Simulation summary

HISS run on diamond-cubic Ge (space group Fd-3m), Sb on Ge's site next to a vacancy of Ge, net spin 1 μB at charge 0 and 2 μB at charge -1 (remark: the spin is unsure; such values missed their lab check) finished: spectral width of the emission at T = 0 K (e⁻ capture, initial q = 0) = 0.07 eV
DFT (r2SCAN) run on amorphous phase of In-Ga-Zn-O with 1:3:2 cation stoichiometry, O atom (bonded to 1 In, 2 Ga and 1 Zn; 2.52 Å from the defect) at an O vacancy holding one H (charge +1; as H on metal; the missing O was bonded to 1 In and 2 Ga; nearest metals Ga at 1.8 Å, In at 2.1 Å, Ga at 2.8 Å, Ga at 3.2 Å and Ga at 3.2 Å) (remark: such values missed their lab check; a learned potential made the glass) finished: nuclear quadrupole coupling constant C_Q of ¹⁷O = 3.60 MHz, EFG tensor asymmetry = 0.61
RPBE on r2SCAN geometries run on Ir_Ta in a-Ru50Ta50, mean over sites (remark: the same calculation in r2SCAN missed its lab check; a learned potential made the glass; only 1 site gave a value; sites were chosen for an easy hop of the host's atom) finished: vacancy-hop activation energy relative to Ta self-diffusion (migration barrier difference minus binding energy) = 0.32 eV
hybrid DFT (HSE06) run on Ta on Zr's site beside an adatom of H in free-standing monolayer 1T-ZrS2 (remark: not checked against measurements) finished: formation energy when neutral (from bcc Ta, H2 gas and hcp Zr) = 2.82 eV
DFT-PBEsol run on Y/Ta co-doped tetragonal Hf0.5Zr0.5O2 (P42/nmc) with 3.12% Y and 3.12% Ta on the cation sites, stress-free, one quasi-random Hf15Zr15YTaO64 cell (remark: not checked against measurements) finished: shortest axis of the pseudocubic unit cell = 5.060 angstrom, median of the three pseudocubic lattice parameters = 5.064 angstrom, largest pseudocubic lattice parameter = 5.180 angstrom
rev-vdW-DF2 run on reaction 5 TaCl5(g) + 25/3 NH3(g) → Ta5N6(s) + 7/6 N2(g) + 25 HCl(g) (remark: this method missed its lab check, putting depositions too far uphill) finished: ΔE_elec of reaction = 12.80 eV, reaction free energy at 200 °C with each gas at 1 bar = 3.05 eV, reaction free energy at 300 °C with each gas at 1 bar = 1.53 eV, reaction free energy at 400 °C with each gas at 1 bar = 0.00 eV
hybrid DFT (HSE06) run on ZrIn2 (space group I41/amd), r2SCAN structure finished: Fermi velocity averaged over the Fermi surface = 6.97 ×10⁵ m/s
HSE06 on r2SCAN+rVV10 geometries run on polar orthorhombic (Pca21) HfO2 with Pb on 6.25% of the cation sites and compensating vacancies on 3.12% of the O sites, stress-free, one quasi-random Hf30Pb2O62 cell, uniform polarization reversal with oxygen crossing the cation planes, through Pbcm finished: calculated VBM–CBM gap (at the transition state) = 4.2 eV
r2SCAN-D4//ωB97X-D3(BJ) run on loss of F⁻ from GeFBr3 on gas-phase electron attachment to leave neutral GeBr3 (remark: not checked against measurements) finished: thermochemical threshold at 0 K = 1.56 eV
r2SCAN+rVV10 run on polar orthorhombic (Pca21) HfO2 with Gd on 6.25% of the cation sites and compensating vacancies on 1.56% of the O sites, (111) film at -1% biaxial strain, one quasi-random Hf30Gd2O63 cell, single domain, axis 1 the long one and 3 along the polarization as counted from fluorite (remark: not checked against measurements) finished: C11 = 409 GPa, C22 = 401 GPa, C33 = 393 GPa, C23 = 135 GPa, C13 = 130 GPa, C12 = 166 GPa
HSE06 on r2SCAN geometries run on a-In-Ga-O (cation ratio In:Ga = 1:1), Ga atom (bonded to 5 O; 2.38 Å from the defect) at interstitial H (charge -1; as a hydroxyl; nearest metals Ga at 2.4 Å, Ga at 2.5 Å, Ga at 2.5 Å, Ga at 2.8 Å and In at 2.9 Å) (remark: such values missed their lab check; a learned potential made the glass; it may ionize in a larger cell; metals trap two of the electrons, and in HSE06 such forms are almost never as stable as charge +1; includes a lasting rearrangement of the glass) finished: ⁷¹Ga NMR quadrupolar coupling parameter C_Q = 16.4 MHz
harmonic transition-state theory on rev-vdW-DF2 run on N2H4(ads) → 2 NH2(ads) on Mo(110) with 7.1 preadsorbed F atoms per nm², lateral cell area: 1.12 nm² (remark: this method missed its lab check on clean surfaces' barriers; the layer rearranges into a higher form than its reference, and a lower one may exist; any barrier to entering the layer is left out) finished: log10 of the reactive sticking coefficient at 300 °C, neglecting site blocking by the layer = 0.0
PBEsol + non-self-consistent spin-orbit coupling on rescaled r2SCAN geometries run on Ir (space group Fm-3m), free-standing 1.09 nm thick (110) film, 8 atomic layers, 300 K, current along [1-10] (remark: not checked against measurements; a lower magnetic state may have been missed; functionals differ widely on its moments) finished: ballistic conductance per unit width for a Fermi level shift of -0.2 eV = 17.0 G₀/nm, ballistic conductance per unit width for a Fermi level shift of -0.1 eV = 18.3 G₀/nm, ballistic conductance per unit width for a Fermi level shift of +0.1 eV = 20.0 G₀/nm, ballistic conductance per unit width for a Fermi level shift of +0.2 eV = 20.3 G₀/nm
ωB97M-V//ωB97X-D3(BJ) run on gas-phase dissociative electron attachment e⁻ + GaH3(OMe2) → GaH2(OMe2)⁻ (as loosely held pieces) + H (remark: not checked against measurements) finished: thermochemical threshold at 0 K = 2.61 eV
PBE0-D3(BJ)//ωB97X-D3(BJ) run on an intermediate of the gas-phase ligand exchange WO2Cl2 + AlH3 → WH(O)2Cl + AlH2Cl, singlet, with both the old and the new bonds (remark: not checked against measurements) finished: enthalpy relative to the separated reactants at 298 K = -98.2 kJ mol⁻¹
HSE06 on r2SCAN geometries run on amorphous In-Ga-Zn oxide (In:Ga:Zn = 1:1:2), In atom (neighbours O at 2.04, 2.09, 2.14, 2.22 and 2.27 Å; nearest metal Ga at 2.99 Å; 2.83 Å from the defect) at interstitial H (charge +1; as a hydroxyl; nearest metals In at 2.5 Å, In at 2.6 Å, Zn at 2.7 Å, In at 2.8 Å and Zn at 2.8 Å) (remark: such values missed their lab check, which had only other elements; a learned potential made the glass) finished: indium-115 quadrupolar coupling C_Q = 242 MHz, EFG tensor asymmetry = 0.40
r2SCAN+rVV10 run on H-terminated Ge(001)-(2×1) except at the reaction site, reaction SiHCl3(g) → SiHCl2* + Cl* (dissociative adsorption; SiHCl2 goes to the Ge atom and Cl to the Si atom) at the two atoms of one dimer (bare Ge and bare Si), 2.56 nm² cell (remark: this method missed its lab check on barriers) finished: activation barrier from the adsorbed state = 0.28 eV, TS energy vs. separated reactants = -0.14 eV, Ea,rev = 1.98 eV, overall energy barrier (largest rise from any state to a later one) = 0.28 eV
RPBE run on single Mg atom adsorbed on Ru(0001) (remark: the same calculation in r2SCAN+rVV10 missed its lab check on barriers) finished: lowest hopping diffusion barrier = 0.057 eV
ωB97M-V/SMD//B3LYP-D4 with no outer waters run on [Fe(C3H11N2)(OH)(H2O)4]³⁺ dissolved in water, octahedral, sextet, ligand bound by 1 amine N, protonated at amine N; ligand, in any protonation state: 1,3-diaminopropane finished: highest occupied MO energy = -10.639 eV, E_LUMO (possibly a diffuse state) = -1.377 eV, solvation energy from a continuum solvent model = -1758.3 kJ mol⁻¹, μ about the COM = 20.08 D
DFT (r2SCAN) run on m-ZrO2, Ge-N pair (Ge_Zr–N_O), charge -1, at a 4-fold site of O, C1 symmetry, atom: the defect's N, with 1 Ge, 3 Zr and 3 O as neighbours finished: on-site IFC along the stiffest principal axis (rest of the lattice fixed) = 23.0 eV/Å², self-force constant along the middle principal axis with the rest of the lattice frozen = 13.4 eV/Å², self-force constant along the softest principal axis with the rest of the lattice frozen = 8.93 eV/Å²
B2GP-PLYP-D3(BJ)//ωB97X-D3(BJ) run on the gas-phase dissociative electron attachment e⁻ + TaHCl4 → TaCl4 + H⁻ (remark: not checked against measurements) finished: thermochemical threshold at 0 K = 1.94 eV
r2SCAN-D4//ωB97X-D3(BJ) run on gas-phase dissociative electron attachment e⁻ + BHMe2 → BMe2 + H⁻ (remark: not checked against measurements) finished: thermochemical threshold at 0 K = 3.51 eV
CCSD(T)//ωB97X-D3(BJ) run on the gas-phase reaction SiCl3(CH2CH2CH3) + Si(O)(OSiH3)3 → SiCl3(CH2CHCH3) + Si(OH)(OSiH3)3, second reactant: a molecular model of a non-bridging oxygen, which is an Si-O radical; surface modeled: silica (remark: not checked against measurements) finished: ΔH_rxn at 298 K = -109.0 kJ mol⁻¹
r2SCAN+rVV10 run on rock salt AlN with Ca on 8.33% of the cation sites and Si on 8.33% of the cation sites, stress-free, one quasi-random Al40Ca4Si4N48 cell finished: ECN of N = 5.7, mean interatomic distance from N to its bonded neighbors = 2.031 angstrom
ωB97M-V//ωB97X-D3(BJ) run on gas-phase SiCl3⁺ formation via e⁻ + Hf(SiCl3)Cl3 → HfCl3 + SiCl3⁺ + 2e⁻ (remark: not checked against measurements) finished: thermochemical threshold at 0 K = 10.56 eV
rev-vdW-DF2//r2SCAN+rVV10 run on initially bare Al(110), after adsorbing 17.8 O per nm², reaction 1/2 O2(g) → O(surface), 0.90 nm² cell (remark: r2SCAN+rVV10 missed its lab check; a rebuilt layer, which a real surface needn't reach) finished: coverage-averaged reaction energy, 0 → this coverage = -4.87 eV, mean reaction energy between 13.3 nm⁻² and this coverage = -5.12 eV
a mean-field microkinetic model on rev-vdW-DF2 (worse than guessing on published processes) run on thermal atomic layer deposition of rhodium from [Rh(C2H4)2(acac)] and O3 on the Rh(111) surface, doses: 10 Pa for 2 s then 100 Pa for 10 s, with 5 s purges, acac: acetylacetonate (remark: this model missed its lab check; depends on steps whose barriers are unknown; the model has no sink for the precursor's carbon, so any that stays limits growth; rests on which adsorbates are assumed to crowd each other; the precursor may go on decomposing, so the real window may end far lower; the film may be impure) finished: minimum temperature of the ALD window, scanned from 50 to 400 °C = 125 °C
r2SCAN+rVV10 on rev-vdW-DF2 geometries run on Ag(111) (clean surface), ordered monolayer of the thiol C8H18S (R-SH → RS* + ½ H2, R = octyl), 5.56 molecules per nm², 2 per cell (remark: not checked against measurements) finished: work function of the bare surface = 4.53 eV
ωB97M-V//ωB97X-D3(BJ) run on gaseous MoCp(allyl)(CO), name: (allyl)(carbonyl)(cyclopentadienyl)molybdenum (remark: a ground state's spin is unsure) finished: electronic energy of the triplet state with respect to the singlet state = 0.12 eV
transition-state theory on rev-vdW-DF2//r2SCAN+rVV10 run on amorphous HfO2 with 6.7 OH per nm², reaction [C2H3O2]* + Hf(MeCp)2Me(OMe) → Me* + [C2H3O2]Hf(MeCp)2(OMe)* (Hf(MeCp)2Me(OMe) = methoxo(methyl)bis(methylcyclopentadienyl)hafnium) at a full inhibitor layer of acetic acid (bound by AcOH + OH* → C2H3O2* + H2O; 6.7 per nm²), 1.19 nm² cell, gas at 10 Pa (remark: not checked against measurements; one patch of a glass that a learned potential made; other bonds change too; the product can fall back, so it assumes a further step that takes 1 s; with estimated vibrations) finished: log10 of the net turnover frequency in s⁻¹ at 150 °C, neglecting competing reactions = -30.1, log10 of the net turnover frequency in s⁻¹ at 250 °C, neglecting competing reactions = -27.6, log10 of the net turnover frequency in s⁻¹ at 350 °C, neglecting competing reactions = -25.9
transition-state theory on r2SCAN+rVV10 run on Co_1 on monolayer MoTe2 (remark: this method missed its lab check on barriers; the adatom is metastable, as it's lower once it enters or rearranges the surface; assumes that the spin changes freely along the path) finished: hop frequency per pathway in the easiest direction at 25 °C = 96 s⁻¹, hop frequency per pathway in the easiest direction at 100 °C = 17000 s⁻¹, hop frequency per pathway in the easiest direction at 250 °C = 6.4e+06 s⁻¹, hop frequency per pathway in the easiest direction at 400 °C = 1.7e+08 s⁻¹
CCSD(T)//ωB97X-D3(BJ) run on electron-impact ion-pair formation from gas-phase GeH2(GeH3) producing GeH2⁻ and GeH3⁺ (remark: not checked against measurements) finished: thermochemical threshold at 0 K = 8.82 eV